formula & case & theory & remark & d(Al-S) of the new bond, product [angstrom] & d(C-Mo) of the new bond, product [angstrom] \\
\hline
monolayer MoS2, with one top S in 16 missing & reaction AlMe3 → AlMe2* + Me* (dissociative adsorption), slab model with a 1.40 nm² lateral cell & r2SCAN+rVV10 & the path was followed in a higher electronic state & 2.50 & 2.30 \\